- CaNiMoO6 (P-6c2): r²SCAN+U magnetic moment 0.0 μB per atom
- MnCo₂Ir (No. 63): r²SCAN magnetic moment 2.2 μB per atom
- Sc₂TaS₅ (No. 12): r²SCAN+rVV10 magnetic moment 0.0 μB per atom
- MgSc₂TaS₆ (No. 74): r²SCAN magnetic moment 0.0 μB per atom
- TiGaSn (I4/mmm): r²SCAN magnetic moment 0.0 μB per atom
- NbBO₄ (No. 88): r²SCAN magnetic moment 0.0 μB per atom
- MnWO₄(SeO₃) (No. 147): r²SCAN+U+rVV10 (remark: the magnetic order is undecided) magnetic moment 0.3 μB per atom
- Mn₃Cu₂ (No. 139): r²SCAN magnetic moment 0.0 μB per atom